Calculated properties

AuCs2H5 (space group I4mm) by PBEsol -> incompressibility 12 GPa
wurtzite CdS (space group P63mc), at 1.5 GPa by PBEsol -> theoretical minimum direct energy gap 1.099 eV [experiment: CdS (wurtzite, P63mc) at ambient pressure: band gap 2.42 eV (at Γ)]
Ta2Nb2Co (space group I4/mmm) by r²SCAN -> volume 16 Å3/atom
Zn3AgRh2 (space group P4/mmm) by HSE06 -> incompressibility 137 GPa
Si2CGe (space group Pmm2), -2.25% uniaxial strain along [010] by vdW-DF (remark: doubtful) -> strain energy per atom 4.830 meV atom⁻¹
ZnSnTe2 (space group R3m), at 1 GPa by r²SCAN+rVV10 -> lattice parameter a 4.219 Å, cell length c 24.51 Å, crystallographic density Dx 5.794 g/cc, mean nearest-neighbour distance 2.679 Å, average of the 3 shortest interatomic distances from the Te site 2.735 Å
PtSnS2Se2 (space group Cm) by rev-vdW-DF2 -> average of the 6 shortest interatomic distances from the Sn site 2.653 Å
zeta′-SnAu5 by HSE06 (remark: without LO-TO splitting) -> highest optical phonon frequency at Γ 131 cm-1